First-principles data

Task: estimate the TASK on r2SCAN geometries result for cubic BN (F-43m) with a 6.25% Be fraction on the B sublattice (5.3×10²¹ cm⁻³) (periodically doped with neutral impurities, r2SCAN cell parameters from before doping, excluding SOC) (remark: not checked against measurements).
Answer: EV − EF (undoped host with the same number of holes in jellium) 0.516 eV

Q: What does HSE06-D3(BJ) on r2SCAN+rVV10 geometries give for HfSSe stacked AbC CaB on a HfSe₂ layer, its S side down and Se side up (S-Hf-Se) (bottom-up stacking notation, uppercase anions, strained into a commensurate 1×1 cell) (remark: not checked against measurements)?
A: The electrostatic potential difference (vacuum above minus vacuum below) is -47.7 mV.

Task: estimate the r2SCAN+rVV10 result for the reaction Y(OCH3)2* + CH3OH(g) → Y(OCH3)3* + H* (on O) at a top Y atom (originally bonded to 5 O) on bare bixbyite Y2O3(111) (1.94 nm² cell) (remark: not checked against measurements).
Answer: ligand-uptake reaction energy -1.99 eV

Task: estimate the HSE06 ΔSCF on r2SCAN geometries result for an O atom (of a hydroxyl; neighbours Ga at 1.89 Å (which has 5 O), Zn at 1.95 Å (4 O); H at 0.968 Å; 0.97 Å from the defect) at interstitial H (charge +1; as a hydroxyl; nearest metals Zn at 2.4 Å, Ga at 2.4 Å, Ga at 2.6 Å, Zn at 2.6 Å and Ga at 2.8 Å) in amorphous Ga-Zn oxide (Ga:Zn = 2:1) (remark: a learned potential made the glass; includes a lasting rearrangement of the glass; without the cell's charged background, about 0.2 eV higher per unit of positive charge).
Answer: O 1s core-level shift (CLS) from the mean O binding energy in the pristine film 0.95 eV

Q: What does DFT (r2SCAN) give for Ge on the Si site in palladium silicide (P6̄2m, No. 189) (energetically preferred site among the inequivalent ones)?
A: The partial charge on germanium from Bader analysis is 0.41 e, the Ge magnetic moment is 0 μ_B, the relaxation volume is 2.9 Å3 and the shortest germanium-palladium distance is 2.45 angstrom.

Q: What does PBEsol ΔSCF on HSE06 geometries give for a Si atom (bonded to 1 H at 1.72 Å and 4 Si at 2.33 to 2.53 Å; bonded to the added H; 7.4 Å into the Si from the Si/SiO2 interface at the channel's upper face) at interstitial H (charge -1; 7.4 Å into the Si from the Si/SiO2 interface at the channel's lower face) in a stack of ZrO2/SiO2 on Si(001) (remark: atoms' shifts narrowly missed their lab check; one small model of the interface; the frozen core made Si's shifts 12% too large in test molecules)?
A: The Si 2p core-level shift (CLS) referenced to the same atom in the defect-free cell is -0.38 eV, the Si 2p core-level shift in the initial-state approximation, with respect to the same atom in the absence of the defect is -0.40 eV and the final-state relaxation contribution to the Si 2p BE shift vs. the same atom with no defect is 0.02 eV.

Task: estimate the DFT (r2SCAN) result for an O atom (bonded to 3 In and 1 Zn; 3.63 Å from the defect) at an O vacancy (charge +2; the missing O was bonded to 3 In and 1 Zn; nearest metals In at 2.0 Å, Zn at 2.2 Å, In at 2.4 Å, In at 2.5 Å and In at 3.5 Å) in a-In-Zn-O (cation ratio In:Zn = 1:1) (remark: such values missed their lab check; a learned potential made the glass).
Answer: electric quadrupole coupling constant C_Q of the O-17 nucleus -1.44 MHz and asymmetry ηQ of the quadrupole coupling tensor 0.24

Q: What does PBEsol ΔSCF on r2SCAN+rVV10 geometries give for a Cl atom (in Cl2OS; bonded to S; Cl-S 2.06 Å) of reacted SOCl2 (turned into CH3Cl2OS (with CH3 from the slab, on Si)) on α-cristobalite SiO₂(101) with OSiMe3 and OH coverages of 2.4 and 2.4 nm⁻² (surface concentration Γ = 0.61 nm⁻²) (remark: not checked against measurements; one of several forms of this termination; other products may be lower; less sure, as electrons probably drifted into a level that the hole pulls down)?
A: The Cl 2p3/2 BE shift (reference: Cl attached to S in SOCl₂ vapor) is -1.62 eV.